monoclinic InGaZnO<sub>4</sub> in P2/m, Pt<sub>Ga</sub> center, Ga and Zn ordered in rows, charge +2, spin 1/2, about C1 symmetry, nucleus: Ga with 5 O at 1.85 to 2.17 Å, 3.42 Å from the atom with the most spin by DD-PBE0 on HSE06 geometries → nuclear quadrupole coupling constant (NQCC) of gallium-69 22.5 MHz, N↑ − N↓ in the atom's Voronoi cell 0.008 electrons
a-Ta<sub>2</sub>O<sub>5</sub> with a surface OH coverage of 4.7 per nm², reaction O-[C3H9Si]* + HfCl4 → O-HfCl3* + [C3H9Si]Cl at a full inhibitor layer of (dimethylamino)trimethylsilane (bound by SiMe3(NMe2) + H* → SiC3H9* + C2H7N; 3.9 per nm²), 1.27 nm² periodic slab model by r2SCAN+rVV10 (remark: one patch of a glass that a learned potential made; the slab has a lower form) → transition-state Bader charge of the reacting O atom -1.17 e, transition-state Bader charge of the reacting Si atom 2.90 e, transition-state Bader charge of the reacting Hf atom 2.42 e, transition-state Bader charge of the reacting Cl atom -0.69 e
amorphous HfO2 with 6.7 OH per nm², reaction C4H12NOSi* + H* → C4H13NOSi at a full inhibitor layer of bis(dimethylamino)dimethylsilane (bound by SiMe2(NMe2)2 + H* → SiC4H12N* + C2H7N; 1.7 per nm²), 1.19 nm² cell by transition-state theory on ωB97M-V//r2SCAN+rVV10 (remark: r2SCAN+rVV10 missed its lab check on layers' densities and losses; one patch of a glass that a learned potential made) → Arrhenius activation energy E<sub>a</sub>,f of the forward step, T = 250 °C 0.89 eV, log10 of the forward rate coefficient in s⁻¹ at 250 °C 2.7, log10(k<sub>rev</sub>/s⁻¹) at 250 °C 12.4, E<sub>a</sub>,des of the gaseous product at 250 °C (Arrhenius) 1.71 eV, log10 of the desorption rate constant of the gaseous product in s⁻¹ at 250 °C 3.7
a-SiO<sub>2</sub> with a surface OH coverage of 4.1 per nm², reaction O-H* + HfCl4 → O-HfCl3* + HCl at a full inhibitor layer of HCOOH (bound by HCOOH + OH* → CHO2* + H2O; 4.1 per nm²), less one molecule per cell,, 1.45 nm² periodic slab model by r2SCAN+rVV10 (remark: not checked against measurements; one patch of a glass that a learned potential made; the slab has a lower form) → TS energy relative to separated reactants -0.64 eV, activation energy from the adsorbed state 0.54 eV, inhibitor-induced shift in transition-state energy (inhibited minus uninhibited surface, each at its best site) 0.09 eV, ΔE, separated reactants → adsorbed products -0.94 eV, net reaction energy with reactants and products at infinite separation -0.48 eV
Si(100)-(2×1) surface with one OH and one H per dimer and all OH groups aligned on one side of the row, inhibitor layer of (dimethylamino)trimethylsilane (bound by SiMe3(NMe2) + H* → SiC3H9* + C2H7N), surface cell area 1.18 nm², 0.8 molecules nm⁻² by r2SCAN+rVV10 → ⟨d(Si–O)⟩ for bonds to the surface 1.66 Å, average Bader charge on each molecule's largest adsorbed fragment 0.86 e, μ<sub>cell</sub>(inhibited) − μ<sub>cell</sub>(uninhibited), positive for the positive end outward 0.09 e Å
layer of adsorbed CHC on Si-terminated TiSi(210) (lattice parameters b < c < a), periodic surface cell of 0.97 square nanometres by rev-vdW-DF2 → work function at a coverage of 4.1 per nm² 4.28 eV, average Bader charge per adsorbate at a coverage of 4.1 nm⁻² -2.03 e
clean Ir(111), Mo atom (bonded to 2 O and 2 Cl, and to 2 Ir of the surface) of intact adsorbed MoO2Cl2, surface coverage 0.98 nm⁻² by PBEsol ΔSCF on r2SCAN+rVV10 geometries (remark: its lab check passed, but had no case like this; partly dissociated, with a bond stretched by over 18%; its calibration, in a metal, may not carry over; at best metastable, as a reacted form is lower; less sure for a transition metal in a compound) → Mo 3d5/2 binding energy (referenced to the Fermi level, calibrated to one measured line) 229.39 eV
amorphous Si<sub>3</sub>N<sub>4</sub>, surface groups: 4.3 NH<sub>2</sub>/nm² + 4.3 NH/nm², reaction RuO4 → RuO4* (in which the surface's Si-N bond parts) at a full inhibitor layer of CF3COOH (bound by CF3COOH + NH2* → C2O2F3* + NH3; 3.4 per nm²), 1.16 nm² surface unit cell, gas-phase pressure of 10 Pa by transition-state theory on rev-vdW-DF2//r2SCAN+rVV10 (remark: not checked against measurements; from a constrained structure, not a true saddle; its edge-sharing tetrahedra may be unusually reactive; one patch of a glass that a learned potential made; the slab has a lower form; with estimated vibrations) → Arrhenius parameter E<sub>a</sub> for the rate constant from the adsorbed state at 250 °C 3.63 eV, log10 k<sub>fwd</sub> (k<sub>fwd</sub> in s⁻¹, adsorbed reactant) at 250 °C -22.7, decadic logarithm of the reaction probability per incident molecule at 250 °C -35.4
tetragonal (P42/nmc) Hf0.5Zr0.5O2 with Y on 12.5% of the cation sites, Ce on 6.25% of the cation sites and compensating vacancies on 3.12% of the O sites, stress-free, one quasi-random Hf13Zr13Y4Ce2O62 cell by r2SCAN meta-GGA (remark: the tetragonal cell is distorted, and is tetragonal only on average; nearer to cubic than to tetragonal) → min(a<sub>pc</sub>, b<sub>pc</sub>, c<sub>pc</sub>) 5.146 Å, intermediate pseudocubic lattice parameter 5.161 Å, max(a<sub>pc</sub>, b<sub>pc</sub>, c<sub>pc</sub>) 5.166 Å
cyclo[C(CHC)CHCHCHCH]* → CHCHCHCHCCHC* on Rh(111) by r2SCAN+rVV10//rev-vdW-DF2 (remark: not checked against measurements; the slab's lower magnetic state isn't used) → reaction energy E<sub>rxn</sub>, non-interacting separate adsorbates 0.23 eV
Ru in P63/mmc, free-standing 0.64 nm thick (0001) film, 3 atomic layers, with 7.9 N atoms/nm² adsorbed in an ordered layer on the top face, 300 K, current along [11-20] by PBEsol on rescaled r2SCAN geometries (remark: not checked against measurements) → ballistic conductance divided by width (G<sub>b</sub>/W) 11.5 G₀/nm, conductance per unit cross-section in the ballistic limit 1.40 ×10¹⁵ S/m², ballistic conductance per unit area relative to bulk 0.953, ratio of electrical conductivity to that of the bulk for a common constant relaxation time 0.547, ballistic conductance normalised by that of the bare film for the same transport direction 0.846
clean Mo(110), reaction Mo(MeCp)(CO)2(NO) → O* + C8H7MoNO2* (Mo(MeCp)(CO)2(NO) = dicarbonyl(methylcyclopentadienyl)(nitrosyl)molybdenum) at a full inhibitor layer of (dimethylamino)trimethylsilane (bound by SiMe3(NMe2) → SiC5H14N* + ½ H2; 2.0 per nm²), less one molecule per cell,, 1.54 nm² periodic slab model by r2SCAN+rVV10 (remark: an unconfirmed saddle) → d(N–O) of the reacting pair at the TS 1.64 Å, d(N–Mo) of the reacting pair at the TS 2.02 Å, d(O–Mo) of the reacting pair at the TS 2.78 Å